Simulation summary

1. La2AgIn (Fm-3m): r²SCAN N(EF) 0.83 per eV per atom
2. Zn9Pt2Ba (#141): r²SCAN N(EF) 0.47 per eV per atom
3. U2InTl3Se6 (#12): r2SCAN+rVV10 N(EF) 0.28 per eV per atom
4. ZnCuSc (#38): r²SCAN N(EF) 0.61 per eV per atom